1. gas-phase ion-pair formation e⁻ + SiH(NMe2) → SiH⁺ + NMe2⁻ + e⁻: ωB97M-V//ωB97X-D3(BJ) (remark: not checked against measurements) Eth (thermochemical, 0 K) 11.36 eV
2. gas-phase ion-pair formation e⁻ + Rh(allyl)(CO)2 → Rh(allyl)(CO)⁻ + CO⁺ + e⁻: ωB97M-V//ωB97X-D3(BJ) (remark: not checked against measurements) Eth (thermochemical, 0 K) 15.21 eV
3. the gas-phase dissociative ionization e⁻ + BH(PH3) → B(PH3) + H⁺ + 2 e⁻: CCSD(T)//ωB97X-D3(BJ) (remark: not checked against measurements; a ground state's spin is unsure) Eth (thermochemical, 0 K) 17.39 eV
4. gas-phase ion-pair formation e⁻ + AlMe2(vinyl) → AlMe(vinyl)⁺ + CH3⁻ + e⁻: ωB97M-V//ωB97X-D3(BJ) (remark: not checked against measurements) Eth (thermochemical, 0 K) 9.66 eV
5. gas-phase dissociative electron attachment e⁻ + EtCOMe → CH3CO + C2H5⁻, parent molecule: 2-butanone: B2GP-PLYP-D3(BJ)//ωB97X-D3(BJ) (remark: not checked against measurements) Eth (thermochemical, 0 K) 3.75 eV
6. gas-phase ion-pair formation e⁻ + AlHMe → AlH⁺ + CH3⁻ + e⁻: ωB97M-V//ωB97X-D3(BJ) (remark: not checked against measurements) Eth (thermochemical, 0 K) 9.99 eV
7. the gas-phase dissociative electron attachment e⁻ + SiH3(tBu) → SiH2(tBu)⁻ + H: PBE0-D3(BJ)//ωB97X-D3(BJ) (remark: not checked against measurements) Eth (thermochemical, 0 K) 2.52 eV
8. gas-phase dissociative electron attachment e⁻ + AlH(OiPr) → Al(OiPr) + H⁻: r²SCAN-D4//ωB97X-D3(BJ) (remark: not checked against measurements) Eth (thermochemical, 0 K) 0.98 eV
9. gas-phase dissociative electron attachment e⁻ + Ta(SiMe3)Cl4 → TaCl4⁻ + SiMe3: ωB97M-V//ωB97X-D3(BJ) (remark: not checked against measurements; a ground state's spin is unsure) Eth (thermochemical, 0 K) 0.17 eV
10. reaction ReI₃(g) + e⁻ → ReI₂(g) + I⁻(g): r²SCAN-D4//ωB97X-D3(BJ) (remark: not checked against measurements) Eth (thermochemical, 0 K) -0.69 eV
11. OsF₃ + F⁺ + 2e⁻ channel in the electron ionization of gas-phase OsF₄: PBE0-D3(BJ)//ωB97X-D3(BJ) (remark: not checked against measurements; a ground state's spin is unsure) Eth (thermochemical, 0 K) 21.74 eV
12. gas-phase ion-pair formation e⁻ + Bi(OtBu) → Bi⁻ + OtBu⁺ (rearranged) + e⁻: B2GP-PLYP-D3(BJ)//ωB97X-D3(BJ) (remark: not checked against measurements) Eth (thermochemical, 0 K) 7.17 eV